First-principles data

crystal	symmetry	case	method	remark	result
amorphous In-Ga oxide (In:Ga = 3:1)	-	In atom (bonded to 5 O; to 6 O without the defect; 3.02 Å from the defect) at an O vacancy (charge 0; the missing O was bonded to 4 In; nearest metals In at 1.9 Å, In at 2.1 Å, In at 2.3 Å, In at 3.0 Å and Ga at 3.2 Å)	LAK on r²SCAN geometries	such values missed their lab check, which had only other elements; a learned potential made the glass; it may ionize in a larger cell	C_Q(¹¹⁵In) -303 MHz
amorphous Zr2Al2O7 network	-	one He atom, at one cell's bottleneck, in a ring of 3 Al, 1 Zr and 4 O atoms, centred 1.66 Å from the nearest atom of the undisturbed glass, closest contact He to O 1.97 Å, at the transition state	r²SCAN+rVV10	a learned potential made the glass	highest harmonic frequency from the guest-only partial Hessian 880 cm^-1; 2nd highest harmonic eigenfrequency of the guest with the glass immobilised 730 cm^-1
polar orthorhombic (Pca21) HfO2 with Te on 6.25% of the cation sites	-	stress-free, one quasi-random Hf30Te2O64 cell, uniform polarization reversal with oxygen crossing the cation planes, through Pbcm	r²SCAN+rVV10	-	mean anion displacement relative to the cations 0.710 Å; effective anion charge averaged over the switching path -2.10 e
amorphous In-Ga-Zn oxide (In:Ga:Zn = 5:1:3)	-	O atom (bonded to 3 In and 1 Zn; 3.24 Å from the defect) at interstitial H (charge -1; as a hydroxyl; nearest metals In at 2.5 Å, In at 2.6 Å, In at 2.6 Å, In at 2.7 Å and Zn at 3.4 Å)	HSE06 on r²SCAN geometries	such values missed their lab check; a learned potential made the glass; it may ionize in a larger cell; metals trap two of the electrons, and in HSE06 such forms are almost never as stable as charge +1; includes a lasting rearrangement of the glass	nuclear quadrupole coupling constant C_Q of ¹⁷O -2.41 MHz
W(CO)6 adsorbate on a fluorinated α-Al2O3(0001) slab, 15.3 bridging F atoms/nm²	-	coverage 0.73 per nm², intact	ωB97M-V//r²SCAN+rVV10	not checked against measurements	Ead (negative values indicate attraction to the surface) -0.41 eV
amorphous SiO2 with 4.1 OH per nm²	-	reaction MeSO3H → O3SMe* + H* (by O-H scission, opening one of the surface's Si-O bonds; MeSO3H = methanesulfonic acid), 1.45 nm² cell, gas at 10 Pa	transition-state theory on rev-vdW-DF2//r²SCAN+rVV10	this method missed its lab check on sticking probabilities; a lower path may exist; one patch of a glass that a learned potential made; the slab has a lower form; with estimated vibrations	log10 of the rate constant from the adsorbed state in s⁻¹ at 250 °C -0.4
Ge (Fd-3m) doped with 1.56 at.% substitutional As (6.8×10²⁰ cm⁻³)	-	periodic array of neutral dopants, at the undoped r2SCAN lattice, no spin-orbit coupling, conduction band edge taken at L	r²SCAN	not checked against measurements	cell volume times rms matrix element of the dopant potential between conduction states separated by 0.96 Å⁻¹ and lying 0.02 eV from the band edge 98 eV Å³
hexafluoroacetylacetone (enol) adsorbed on a free monolayer of MoS2	-	coverage 0.72 per nm², intact	r²SCAN+rVV10	not checked against measurements	Ead (negative values indicate attraction to the surface) -0.58 eV
cubic In2O3	-	Rh_{In}, on the 8a site with 6 O neighbours at a mean 2.18 Å, with the pure elements as reservoirs	r²SCAN with HSE06 band edges	not checked against measurements	energy of defect formation with the Fermi level at the gap centre 2.08 eV; favored charge state for the Fermi level at the gap center 1 e
Ti	P6_3/mmc	N_{i}, most stable site, N next to 6 Ti, N taken from N2 gas	r²SCAN+rVV10 on rescaled r²SCAN geometries	the same calculation in r2SCAN missed its lab check on heats of solution	dissolution energy neglecting zero-point vibrations -4.37 eV; dissolution energy with r2SCAN zero-point correction -4.35 eV
tetragonal HfO2 in P42/nmc with Gd at 12.5% and Ge at 6.25% of the cation sites and O vacancies at 3.12% of the O sites for charge neutrality	-	stress-free, one quasi-random Hf26Gd4Ge2O62 cell	r²SCAN	the same calculation in r2SCAN+rVV10 missed its lab check; the tetragonal cell is distorted, and is tetragonal only on average	tr(ε^S)/3 (static, relative) 33.9; lowest eigenvalue of the clamped static dielectric tensor 25.8; second-largest principal static permittivity at constant strain 33.8; largest principal low-frequency dielectric constant, clamped (fixed strain) 42.1
Zn(C2H5)2F on W(110)	-	-	rev-vdW-DF2	an adsorbate has partly split; some starts fell apart, so it may be short-lived	minimum adsorbate–surface Zn–W distance 2.66 Å; minimum adsorbate–surface C–W distance 2.31 Å; minimum adsorbate–surface H–W distance 2.03 Å; minimum adsorbate–surface F–W distance 1.99 Å; longest Zn–C bond in the adsorbed species 2.16 Å; C–C bond length in the adsorbate 1.52 Å
underdense amorphous InGaZnO4 of density 4.75 g/cm³	-	O atom (neighbours Zn at 1.90 Å (which has 4 O), In at 2.07 Å (5 O), In at 2.08 Å (4 O); 2.48 Å from the defect) at an O vacancy holding two H (charge +1; as two H on metals; the missing O was bonded to 2 In and 1 Ga; nearest metals Ga at 1.7 Å, In at 2.0 Å, In at 2.4 Å, Ga at 3.3 Å and Zn at 3.9 Å)	LAK on r²SCAN geometries	a learned potential made the glass; the structure isn't a minimum in HSE06; this form is never the stable one in HSE06	s-channel spin population in the atom's projector augmented-wave sphere 0.005 electrons; p-electron spin moment of the atom within its PAW sphere 0.045 electrons
substrate-free HfO2 film 5 cation layers thick, cut parallel to the (001) plane of the tetragonal P42/nmc crystal	-	indexed on a 3.6 × 3.6 × 5.2 Å cell, bare	r²SCAN+rVV10	not checked against measurements; it may have no barrier to the lower form; only metastable; the k-mesh can miss a band edge	mean ionization potential (IP) of the top and bottom surfaces 7.69 eV; depth of the conduction band minimum below the vacuum level, averaged over both faces 3.48 eV; theoretical E_gap (counting any surface states) 4.2 eV
monoclinic ZrO2	-	V_{O}-V_{O}, charge +1, spin 1/2, on the O site with 4 Zr at a mean 2.21 Å and the O site with 3 Zr at a mean 2.09 Å, about C1 symmetry, nucleus: O with 3 Zr at 2.06 to 2.12 Å, 3.63 Å from the atom with the most spin	r²SCAN on HSE06 geometries	in a test radical the isotropic part was over 25% off the all-electron value	¹⁷O hyperfine coupling (Axx + Ayy + Azz)/3 -8.96 MHz; b(¹⁷O) in A∥ = a + 2b -3.01 MHz
gas-phase ion-pair formation e⁻ + ZnMe(NSi2H6) → ZnMe⁺ + NSi2H6⁻ + e⁻	-	-	B2GP-PLYP-D3(BJ)//ωB97X-D3(BJ)	not checked against measurements	0 K thermochemical limit for the reaction 8.46 eV
EtNH2 adsorbed on Ru(0001), with a quarter layer of O in hcp hollows (2×2)	-	coverage 0.99 per nm², intact	r²SCAN+rVV10	-	slab deformation energy 0.06 eV; distortion energy of the adsorbate, E_dist,ads 0.03 eV; ΔE_int of the deformed adsorbate and slab -1.92 eV; change in nonlocal dispersion energy on adsorption -0.35 eV
second transition state in the aqueous cleavage of the Hf-O bond of Hf(OH)3-OAl(OH)2(H2O) (a cluster model of doped or mixed HfO2) by HCl	-	3 further explicit waters, etchant at 1 mol/L, its parts already together, a path on which the metal first binds the new group; at this point: Hf-O breaks	B3LYP-D4/C-PCM	-	Hf–O distance to the leaving group 2.967 Å; magnitude of the imaginary wavenumber 101 cm^-1
gaseous SnH3(NMe2)	-	name: (dimethylamido)trihydridotin	CCSD(T)//ωB97X-D3(BJ)	not checked against measurements; the ion is at best metastable	EA_ad -0.20 eV; vertical detachment energy of the anion 1.13 eV
dissociation of adsorbed BH into adsorbed B and H on Ir(211) with 14.6 preadsorbed F atoms per nm²	-	1.09 nm² cell	RPBE//rev-vdW-DF2	the layer has a lower arrangement that the search missed; the layer rearranges into a lower form than its reference; the clean surface's value is doubtful; the top lies below the separated reactants or products	transition-state energy relative to that on the clean surface, both referenced to the gas phase 1.38 eV
gaseous MoI4⁻	-	quartet, anion of: molybdenum tetraiodide	PBE0-D3(BJ)//ωB97X-D3(BJ)	the doublet is spin-contaminated, so the true gap may differ much	electronic spin-state splitting E_doublet − E_quartet 0.47 eV
gaseous Ru(NH3)⁺	-	quartet, cation of: ammineruthenium	ωB97X-D3(BJ)	-	Hirshfeld charge of the ruthenium atom 0.66 e; Hirshfeld ligand charge q(NH₃) 0.34 e; Hirshfeld spin population on the Ru atom 2.95; Hirshfeld spin population ρs(NH₃) 0.05
amorphous indium gallium zinc oxide with an atomic ratio of In:Ga:Zn = 3:1:2	-	In atom (bonded to 6 O at 2.18 to 2.35 Å), defect-free, quenched sample 6	LAK on r²SCAN geometries	such values missed their lab check, which had only other elements; a learned potential made the glass	C_Q(¹¹⁵In) 183 MHz
otherwise adsorbate-free Si(001)-2×1 at +3.0% in-plane strain	-	reaction GeH3* → GeH2* + H* (decomposition of an adsorbed fragment; the group's H moves to a surface Si atom that is two bonds from its site, and its Ge atom bonds to a surface Si atom that is bonded to its site) at the two atoms of one dimer (Si-GeH3 and Si-H), 2.51 nm² cell	r²SCAN+rVV10	this method missed its lab check on barriers; a bare dimer is flat rather than buckled in some state; on this stretched face a flat dimer may be lower; the path was followed in a higher electronic state	activation energy 0.59 eV; reverse activation energy 0.91 eV
amorphous In-Ga-Zn oxide (In:Ga:Zn = 1:1:2)	-	Zn atom (bonded to 4 O at 1.89 to 2.04 Å), defect-free, quenched sample 6	r²SCAN with semicore states	such values missed their lab check; a learned potential made the glass	C_Q(⁶⁷Zn) 22.2 MHz
GaN (10-10) surface, otherwise clean	-	reaction NH3(g) + CH3* → NH2* + CH4(g) (exchange with a surface group; the molecule's H atom bonds to the surface group's C atom, and the rest of the molecule stays on the surface) at a surface Al atom next to N, a neighbouring N bears H, 1.32 nm² cell	transition-state theory on rev-vdW-DF2//r²SCAN+rVV10	not checked against measurements	common logarithm of the barrier-crossing frequency per free site, in s⁻¹, from the gas at 1 Torr and 700 °C 3.0; common logarithm of the barrier-crossing frequency per free site, in s⁻¹, from the gas at 1 Torr and 900 °C 2.8; common logarithm of the barrier-crossing frequency per free site, in s⁻¹, from the gas at 1 Torr and 1100 °C 2.7; log10 of the rate constant in s⁻¹ from the adsorbed state at 700 °C 6.9; log10 of the rate constant in s⁻¹ from the adsorbed state at 900 °C 8.0; log10 of the rate constant in s⁻¹ from the adsorbed state at 1100 °C 8.7
amorphous indium gallium zinc oxide with an atomic ratio of In:Ga:Zn = 4:2:3	-	In atom (bonded to 5 O; 3.76 Å from the defect) at an O vacancy holding one H (charge +1; as H on metal; the missing O was bonded to 3 In; nearest metals In at 2.0 Å, In at 2.5 Å, Zn at 2.8 Å, In at 2.9 Å and In at 3.3 Å)	LAK on r²SCAN geometries	such values missed their lab check, which had only other elements; a learned potential made the glass	C_Q(¹¹⁵In) -242 MHz
wurtzite AlN with 4.17% of the anions replaced by P	-	stress-free, Al48P2N46 cell	r²SCAN	the same calculation in r2SCAN+rVV10 missed its lab check	thickness-extensional coupling factor squared, k_t² 6.3 %
reaction Ti(Cp)* + H* → Ti* + CpH* on N/Ti-terminated TiN(100)	-	-	RPBE//rev-vdW-DF2	a lower minimum lies just before the saddle	reaction barrier referenced to the separately adsorbed reactants 2.63 eV
amorphous Si3N4 with 4.3 NH2 and 4.3 NH per nm²	-	reaction NH2* + tBuCOOH → O2CtBu* + NH3 (tBuCOOH = pivalic acid), 1.16 nm² cell	optB88-vdW//r²SCAN+rVV10	r2SCAN+rVV10 missed its lab check on barriers; its edge-sharing tetrahedra may be unusually reactive; one patch of a glass that a learned potential made; the slab has a lower form	Ea from the adsorbed state 0.74 eV; apparent barrier (transition state vs. separated reactants) -0.40 eV
anatase TiO2:Ca (2 Ca replacing Ti, 2 O vacancies, 8-formula-unit cell)	-	lowest arrangement found, stress-free, space group P-1	r²SCAN+rVV10	not checked against measurements; the anatase cell is probably only metastable; the anatase cell is partly reconstructed	relative contribution of O orbitals to the VB edge 0.91; relative contribution of Ti orbitals to the VB edge 0.06; Ti-projected weight of the conduction band edge 0.97
cubic GaAs	-	Hf_{Ga}, charge +1, no free-carrier scattering, 1e20 defects/cm³	PBEsol (partly with r²SCAN force constants) + T-matrix and Boltzmann transport	the same calculation in r2SCAN missed its lab check on dopants that give free carriers; the defect's scattering is probably a little low; from a small supercell, whose images affect the defect strongly	lattice thermal conductivity κL at 200 K 25.2 W m⁻¹ K⁻¹; lattice thermal conductivity κL at 400 K 14.5 W m⁻¹ K⁻¹; lattice thermal conductivity κL at 600 K 10.2 W m⁻¹ K⁻¹